crystal  space group  theory  states at the Fermi level [per eV per atom]
Pd2Ag  I4/mmm  r2SCAN  0.74
Sn2GeAsP2  Fmm2  r2SCAN  0.25
HfAuB  Cmcm  r2SCAN  0.22
Rh5Pt4  I4/mmm  r2SCAN  1.64
Zr2In  C2/m  r2SCAN  0.52
Ca2YRhO6  P2_1/c  r2SCAN  0.38
Ca5Ga2Sn  I4/mcm  r2SCAN  0.53
Zr6NiTe2  P-62m  r2SCAN  0.50
Ti4Nb2In  C2/m  r2SCAN  0.95
SrRhZn4  Pmma  r2SCAN  0.37
Ba5Al5P  P-6m2  r2SCAN  0.20
Ba4Pd  I4/mmm  r²SCAN+rVV10  0.62